Calculated properties

HSE06 hybrid DFT predicts that Mg2Cd3Hg3Se2Te6 (P1) has a ΔH_f of -0.59 eV/atom.

PET-MAD-S 1.6 (machine-learned potential) gives Zr2WC2 (#127) a ΔH_f of -0.41 eV/atom.

r2SCAN meta-GGA gives GaBSi4P2 (I-4) a ΔH_f of -0.08 eV/atom.

PET-OMat-S (machine-learned potential) gives Ag2NiCuAl6 (#38) a ΔH_f of -0.08 eV/atom.

RPA@r2SCAN gives GaB2N2P (#156) a ΔH_f of -0.38 eV/atom.

PBEsol+D3(BJ) gives ordered MgSi0.5Ge0.5PAs (#1) (P1 order with 50% unlike pairs) (remark: doubtful: it includes the strain energy of another functional's geometry) a ΔH_f of -0.25 eV/atom.

PET-OMAD-S (machine-learned potential) predicts that SrCuSn (#194) has a ΔH_f of -0.39 eV/atom.

rev-vdW-DF2 gives ordered HfS1.5Se0.5 (#12) a ΔH_f of -1.62 eV/atom.

DFT-LDA gives ordered K0.5Na0.5CuTe0.5Se0.5 (#164) (remark: doubtful: it includes the strain energy of another functional's geometry) a ΔH_f of -0.55 eV/atom.

PET-OMat-S (machine-learned potential) gives Ti2Co5NiAl4 (#139) a ΔH_f of -0.56 eV/atom.

r2SCAN meta-GGA predicts that ordered K0.2Na0.8I (#71) has a ΔH_f of -1.63 eV/atom.

r2SCAN meta-GGA gives Al4B3As7 (#44) a ΔH_f of -0.23 eV/atom.

MS-B86bl predicts that Pr2O2Te (P-3m1) has a ΔH_f of -2.88 eV/atom.

r2SCAN meta-GGA gives Na2HfF6 (#162) a ΔH_f of -3.64 eV/atom.

r2SCAN meta-GGA predicts that Mn2Fe3Co3 (R-3m) (remark: doubtful) has a ΔH_f of 0.05 eV/atom.

DFT (PBEsol) predicts that Cu7Cd (#225) has a ΔH_f of 0.06 eV/atom.

DFT-LDA gives MgGeIn2O5 (#156) a ΔH_f of -1.76 eV/atom.

DFT (PBEsol) gives ordered Mn2CoSi0.5Ge0.5 (#115) a ΔH_f of -0.31 eV/atom.

HSE06 hybrid DFT predicts that CaLa2SiO6 (R-3) has a ΔH_f of -3.29 eV/atom.

r2SCAN+rVV10 predicts that TiVB2 (#38) (remark: doubtful: it includes the strain energy of another functional's geometry) has a ΔH_f of -0.90 eV/atom.

PET-MAD-S 1.6 (machine-learned potential) predicts that TiCu3Al8 (#21) has a ΔH_f of -0.01 eV/atom.

MACE-MPA-0 (machine-learned potential) predicts that Ti2NiZn5 (#139) has a ΔH_f of -0.19 eV/atom.

WC gives Ti4InN2S (#187) (remark: doubtful: it includes the strain energy of another functional's geometry) a ΔH_f of -1.63 eV/atom.

SCAN gives In3Al3Sb4As2 (#156) (remark: doubtful: it includes the strain energy of another functional's geometry) a ΔH_f of -0.25 eV/atom.

HSE06 hybrid DFT gives CoRhNi4Zn2C2 (#139) a ΔH_f of -0.04 eV/atom.

DFT (PBEsol) gives Ti6Ga2C (Fm-3m) a ΔH_f of -0.50 eV/atom.

PET-OMat-S (machine-learned potential) predicts that WAlCu (#107) has a ΔH_f of 0.06 eV/atom.

MS-B86bl gives Au3InSb2 (Cmcm) (remark: doubtful: it includes the strain energy of another functional's geometry) a ΔH_f of -0.17 eV/atom.

r2SCAN meta-GGA gives Rb6GaBAs4 (C2) a ΔH_f of -0.52 eV/atom.

LAK gives SbSeO (#139) a ΔH_f of -0.68 eV/atom.

rev-vdW-DF2 gives H5NCl2 (Imm2) a ΔH_f of -0.62 eV/atom.

PET-OMat-S (machine-learned potential) gives Ir3Pd (#59) a ΔH_f of 0.18 eV/atom.